Calculated properties

TiO2 anatase (relaxed to zero stress, I41/amd symmetry, referred to the ideal anatase cell with a ≤ b) was studied in r2SCAN+rVV10 (remark: not checked against measurements; from finite fields, so perhaps 2-3% low), where its high-frequency dielectric constant along a equals 6.13, its high-frequency dielectric constant along b equals 6.13 and its optical-frequency dielectric constant for E ∥ c equals 5.73.

anatase-phase TiO2 in which 1 Al and 1 V replace Ti atoms in a cell of 16 formula units (lowest-energy config. found, stress σ = 0, s.g. P1, ideal anatase axes a ≤ b) was studied in DFT-PBEsol (remark: the same calculation in PBEsol on the r2SCAN+rVV10 structure missed its lab check), where its high-frequency dielectric constant along a equals 6.74, its high-frequency dielectric constant along b equals 6.66 and its optical-frequency dielectric constant for E ∥ c equals 6.26.

Within PBEsol on r2SCAN+rVV10 geometries, TiO2 anatase ((001) film clamped to the lattice of CaRuO3, space group I41/amd, the ideal anatase cell's axes a ≤ b) (remark: this method missed its lab check) is found to have a high-frequency dielectric constant along a of 6.89, a high-frequency dielectric constant along b of 6.89 and an optical-frequency dielectric constant for E ∥ c of 6.37.

CaZrO3 crystallized in a perovskite lattice (space group Pnma, zero stress, pseudocubic axes with a ≤ b ≤ c) was studied in r2SCAN+rVV10 (remark: not checked against measurements; from finite fields, so perhaps 2-3% low), where its high-frequency dielectric constant along a equals 4.21, its high-frequency dielectric constant along b equals 4.30 and its optical-frequency dielectric constant for E ∥ c equals 4.30.

Within DFT (LDA), an anatase TiO2 supercell of 8 formula units with 4 Al and 4 Sb substituting for Ti (stress-free P2/c cell, most stable atomic arrangement found, axes from the ideal anatase unit cell (a ≤ b)) (remark: the same calculation in PBEsol on the r2SCAN+rVV10 structure missed its lab check) is found to have a high-frequency dielectric constant along a of 3.61, a high-frequency dielectric constant along b of 3.61 and an optical-frequency dielectric constant for E ∥ c of 3.76.

rock-salt MgO with 4 Be for Mg in 16 formula units (one quasi-random cell, (111) film clamped to the lattice of VN, space group P1, pseudocubic axes a ≤ b ≤ c) was studied in DFT-PBEsol (remark: the same calculation in PBEsol on the r2SCAN+rVV10 structure missed its lab check; for one orientation of the dopants), where its high-frequency dielectric constant along a equals 3.19, its high-frequency dielectric constant along b equals 3.18 and its optical-frequency dielectric constant for E ∥ c equals 3.19.

rutile TiO2 with 2 Ti replaced by Y and 1 oxygen vacancy in a supercell of 8 formula units (lowest-energy ordering sampled, (110) thin film, biaxial misfit strain of 0%, Imm2 structure, undistorted rutile axes labeled so that a ≤ b) was studied in DFT (LDA) (remark: the same calculation in PBEsol on the r2SCAN+rVV10 structure missed its lab check; for one orientation of the dopants), where its high-frequency dielectric constant along a equals 5.41, its high-frequency dielectric constant along b equals 5.41 and its optical-frequency dielectric constant for E ∥ c equals 6.00.

Within DFT (LDA), Sr5Ti4O13 in the Ruddlesden-Popper structure ((001) film at +2% biaxial strain, space group Cmc21, the ideal Ruddlesden-Popper cell's axes a ≤ b) (remark: the same calculation in PBEsol on the r2SCAN+rVV10 structure missed its lab check) is found to have a high-frequency dielectric constant along a of 5.60, a high-frequency dielectric constant along b of 5.60 and an optical-frequency dielectric constant for E ∥ c of 5.63.

perovskite LaScO3 (stress-free, space group Pnma, pseudocubic axes a ≤ b ≤ c) was studied in DFT-PBEsol (remark: the same calculation in PBEsol on the r2SCAN+rVV10 structure missed its lab check), where its high-frequency dielectric constant along a equals 4.97, its high-frequency dielectric constant along b equals 5.13 and its optical-frequency dielectric constant for E ∥ c equals 5.13.

Within r2SCAN+rVV10, anatase TiO2 with 1 Ti replaced by Si in a supercell of 8 formula units ((001) film, 0% epitaxial strain, P-42m phase, ideal anatase axes, a ≤ b) (remark: not checked against measurements; from finite fields, so perhaps 2-3% low) is found to have a high-frequency dielectric constant along a of 5.74, a high-frequency dielectric constant along b of 5.74 and an optical-frequency dielectric constant for E ∥ c of 5.51.

MgO:Be (rock salt, 1 Be_Mg in 16 f.u.) ((111) film at -1% biaxial strain, space group Cm, pseudocubic axes a ≤ b ≤ c) was studied in PBEsol on r2SCAN+rVV10 geometries (remark: this method missed its lab check), where its high-frequency dielectric constant along a equals 3.16, its high-frequency dielectric constant along b equals 3.16 and its optical-frequency dielectric constant for E ∥ c equals 3.17.

Within PBEsol on r2SCAN+rVV10 geometries, anatase-structured TiO2–ZrO2 ordered as a (001) superlattice (1 and 1 cation planes in turn, stress-free, space group C2, the ideal anatase cell's axes a ≤ b) (remark: this method missed its lab check) is found to have a high-frequency dielectric constant along a of 5.40, a high-frequency dielectric constant along b of 5.40 and an optical-frequency dielectric constant for E ∥ c of 5.03.